We ran r2SCAN on Tl4C2SeS5 (space group C2, No. 5) and found that its enthalpy of formation is -0.2 eV per atom.